Simulation summary

AMSET without the carriers' screening of phonons (r²SCAN's bands fitted to HSE06's, with spin-orbit coupling) predicts that Sn2TeSe (P2_1, monoclinic) (temperature: 600, bands: hse06, carriers: electrons, doping: 19) has an intrinsic electron–polar-phonon scattering rate at 600 K of 62.9 per ps and a S (AMSET, ne = 10¹⁹ cm⁻³, T = 600 K) of -337 uV/K.

r2SCAN gives LiAg2Sb (Pmmn, orthorhombic) a formation energy per atom of -0.2 eV per atom.